Calculated properties

When the gas-phase ion-pair formation e⁻ + Hf(tBu)Cl3 → HfCl3⁻ + tBu⁺ + e⁻ is calculated with r2SCAN-D4//ωB97X-D3(BJ) (remark: not checked against measurements), the thermochemical threshold at 0 K is 8.41 eV. We ran r2SCAN-D4//ωB97X-D3(BJ) on the gas-phase ion-pair formation e⁻ + MoCp2Me → MoCp2⁺ + CH3⁻ + e⁻ (remark: not checked against measurements) and found that its thermochemical threshold at 0 K is 7.64 eV. When the gas-phase dissociative ionization e⁻ + NiH(dmap) → NiH + dmap⁺ (rearranged) + 2 e⁻ (dmap: 1-dimethylamino-2-propoxo) is calculated with PBE0-D3(BJ)//ωB97X-D3(BJ) (remark: not checked against measurements), the thermochemical threshold at 0 K is 8.51 eV. When the gas-phase dissociative ionization e⁻ + NiCp2 → NiCp + Cp⁺ + 2 e⁻ is calculated with ωB97M-V//ωB97X-D3(BJ) (remark: not checked against measurements), the thermochemical threshold at 0 K is 11.70 eV. We ran ωB97M-V//ωB97X-D3(BJ) on the dissociative attachment process e + IF3 → F + IF2⁻ in the gas phase (remark: not checked against measurements) and found that its thermochemical threshold at 0 K is -1.06 eV. We ran ωB97M-V//ωB97X-D3(BJ) on e + GeH2(OH2) → H + GeH(OH2)+ + 2e (dissociative ionization, gas phase) (remark: not checked against measurements) and found that its thermochemical threshold at 0 K is 9.35 eV. When the gas-phase dissociative ionization e⁻ + BF → B⁺ + F + 2 e⁻ is calculated with ωB97M-V//ωB97X-D3(BJ) (remark: not checked against measurements), the thermochemical threshold at 0 K is 16.13 eV. We ran ωB97M-V//ωB97X-D3(BJ) on the gas-phase dissociative electron attachment e⁻ + GeMe(OMe)3 → Ge(OMe)3 + CH3⁻ (remark: not checked against measurements) and found that its thermochemical threshold at 0 K is 3.40 eV. We ran ωB97M-V//ωB97X-D3(BJ) on e + OsF3 → F + OsF2+ + 2e (dissociative ionization, gas phase) (remark: not checked against measurements) and found that its thermochemical threshold at 0 K is 13.82 eV. When the reaction GaCl2Br(g) + e⁻ → GaClBr⁺(g) + Cl⁻(g) + e⁻ is calculated with ωB97M-V//ωB97X-D3(BJ) (remark: not checked against measurements), the thermochemical threshold at 0 K is 8.45 eV. We ran ωB97M-V//ωB97X-D3(BJ) on the gas-phase ion-pair formation e⁻ + nBuOH → CH2CH2OH⁺ (rearranged) + C2H5⁻ + e⁻ (parent molecule: 1-butanol) (remark: not checked against measurements) and found that its thermochemical threshold at 0 K is 10.26 eV. When the gas-phase dissociative ionization e⁻ + SnH(NMe2) → Sn(NMe2)⁺ + H + 2 e⁻ is calculated with r2SCAN-D4//ωB97X-D3(BJ) (remark: not checked against measurements), the thermochemical threshold at 0 K is 9.05 eV. We ran ωB97M-V//ωB97X-D3(BJ) on the gas-phase dissociative ionization e⁻ + ReO3F → ReO3⁺ + F + 2 e⁻ (remark: not checked against measurements) and found that its thermochemical threshold at 0 K is 16.10 eV. When the gas-phase dissociative ionization e⁻ + TMDSO → CH3SiH(O)CH3⁺ (rearranged) + SiHMe2 + 2 e⁻ (parent molecule: 1,1,3,3-tetramethyldisiloxane) is calculated with CCSD(T)//ωB97X-D3(BJ) (remark: not checked against measurements), the thermochemical threshold at 0 K is 11.00 eV. When the gas-phase ion-pair formation e⁻ + MoCpCl(CO)2 → MoCp(CO)2⁺ + Cl⁻ + e⁻ is calculated with B2GP-PLYP-D3(BJ)//ωB97X-D3(BJ) (remark: not checked against measurements; a ground state's spin is unsure), the thermochemical threshold at 0 K is 7.52 eV. We ran PBE0-D3(BJ)//ωB97X-D3(BJ) on the gas-phase ion-pair formation e⁻ + NiH(acac) → NiH⁺ + acac⁻ + e⁻ (acac: acetylacetonato) (remark: not checked against measurements) and found that its thermochemical threshold at 0 K is 9.36 eV. We ran B2GP-PLYP-D3(BJ)//ωB97X-D3(BJ) on the gas-phase ion-pair formation e⁻ + Hf(NMe2)2(OH) → Hf(NMe2)(OH)⁺ + NMe2⁻ + e⁻ (remark: not checked against measurements) and found that its thermochemical threshold at 0 K is 9.34 eV. We ran ωB97M-V//ωB97X-D3(BJ) on the dissociative attachment process e + OsO2Cl → O + OsOCl⁻ in the gas phase (remark: not checked against measurements; spin-contaminated) and found that its thermochemical threshold at 0 K is 3.46 eV. We ran PBE0-D3(BJ)//ωB97X-D3(BJ) on the gas-phase dissociative ionization e⁻ + ZnMe(hmds) → ZnMe + hmds⁺ (rearranged) + 2 e⁻ (hmds: bis(trimethylsilyl)amido) (remark: not checked against measurements) and found that its thermochemical threshold at 0 K is 9.53 eV. We ran PBE0-D3(BJ)//ωB97X-D3(BJ) on the gas-phase ion-pair formation e⁻ + InCl(OtBu) → In(OtBu)⁺ + Cl⁻ + e⁻ (remark: not checked against measurements) and found that its thermochemical threshold at 0 K is 6.62 eV. When the gas-phase dissociative electron attachment e⁻ + ZrEtCl → ZrCl + C2H5⁻ is calculated with ωB97M-V//ωB97X-D3(BJ) (remark: not checked against measurements; a ground state's spin is unsure), the thermochemical threshold at 0 K is 3.21 eV. When the gas-phase dissociative electron attachment e⁻ + TeHPh → TePh + H⁻ is calculated with r2SCAN-D4//ωB97X-D3(BJ) (remark: not checked against measurements), the thermochemical threshold at 0 K is 1.87 eV. We ran PBE0-D3(BJ)//ωB97X-D3(BJ) on the gas-phase dissociative electron attachment e⁻ + FeO(OH)2 → FeO(OH)⁻ + OH (remark: not checked against measurements; the double hybrid and the other functionals disagree) and found that its thermochemical threshold at 0 K is 0.84 eV. When the gas-phase ion-pair formation e⁻ + AlH(vinyl) → AlH⁺ + C2H3⁻ + e⁻ is calculated with CCSD(T)//ωB97X-D3(BJ) (remark: not checked against measurements), the thermochemical threshold at 0 K is 9.92 eV.